Simulation summary

We ran PBEsol on Ge3Si2Sn [C222] (+2% biaxial strain in the (001) plane, other dimensions held) (remark: doubtful: the gap is so narrow that the bands may be crossed or inverted) and found that its computed band gap is 0.14 eV.

When Mo3S8W [Pmm2] is calculated with GFN1-xTB (tight binding) (remark: doubtful: it relaxed to a cell whose proportions differ from the given one's by over 8%; without LO-TO splitting), the highest zone-center phonon frequency is 429 cm⁻¹.